{"formula": "rutile-phase TiO2 containing 1 Zn in place of Ti and 1 vacant O site per 16 formula units", "case": "most stable of the configurations tested, unstressed, monoclinic Cm", "xc": "HSE06 on r2SCAN+rVV10 geometries", "remark": "not checked against measurements", "computed bandgap [eV]": 3.56}
{"formula": "non-polar orthorhombic (Pbcn) HfO2 with V on 12.5% of the cation sites and compensating vacancies on 3.12% of the cation sites", "case": "stress-free, one quasi-random Hf27V4O64 cell", "xc": "r2SCAN+rVV10", "remark": "not checked against measurements", "computed bandgap (counting any defect levels) [eV]": 2.47}
{"formula": "monoclinic (P21/c) HfO2 with Sr on 3.12% of the cation sites and compensating vacancies on 1.56% of the O sites", "case": "clamped to the polar phase's (001) plane at -1% biaxial strain, in its own lowest orientation, one quasi-random Hf31SrO63 cell", "xc": "HSE06 on r2SCAN+rVV10 geometries", "remark": "not checked against measurements", "computed bandgap (counting any defect levels) [eV]": 5.48}
{"formula": "calcium-doped ZrO2, monoclinic P21/c polymorph, 3.12% cation-site substitution, 1.56% of O sites vacant as compensation", "case": "lattice-matched to the polar phase's (001) plane under -1% biaxial strain, own minimum-energy orientation, cation disorder from a single Zr31CaO63 SQS", "xc": "HSE06 on r2SCAN+rVV10 geometries", "remark": "not checked against measurements", "computed bandgap (counting any defect levels) [eV]": 5.25}
{"formula": "Y-doped, O-deficient tetragonal Hf0.5Zr0.5O2 (P42/nmc) with Y on 6.25% of cation sites and compensating vacancies on 1.56% of O sites", "case": "lattice-matched to the polar phase's (001) plane under +1% biaxial strain, own minimum-energy orientation, cation disorder from a single Hf15Zr15Y2O63 SQS", "xc": "HSE06 on r2SCAN+rVV10 geometries", "remark": "not checked against measurements; the tetragonal cell is distorted, and is tetragonal only on average", "computed bandgap (counting any defect levels) [eV]": 5.69}
{"formula": "polar orthorhombic ZrO2 whose cation sites are 6.25% Y and 6.25% Sc, with 3.12% of the O sites vacant to compensate", "case": "stress-free, Zr28Y2Sc2O62 SQS supercell, one configuration", "xc": "HSE06 on r2SCAN+rVV10 geometries", "remark": "not checked against measurements; a more distorted form of the stress-free polar phase is lower", "computed bandgap (counting any defect levels) [eV]": 5.10}
{"formula": "silicon-doped Hf0.5Zr0.5O2, monoclinic P21/c polymorph, 6.25% cation-site doping", "case": "lattice-matched to the polar phase's (001) plane under +1% biaxial strain, own minimum-energy orientation, cation disorder from a single Hf15Zr15Si2O64 SQS", "xc": "r2SCAN+rVV10", "remark": "not checked against measurements", "computed bandgap (counting any defect levels) [eV]": 4.52}
{"formula": "Ca-Sn co-doped wurtzite AlN with 4.17% Ca and 4.17% Sn on the cation sites", "case": "stress-free, Al44Ca2Sn2N48 SQS supercell, one configuration", "xc": "hybrid DFT (HSE06)", "remark": "this method missed its lab check", "computed bandgap (counting any defect levels) [eV]": 4.41}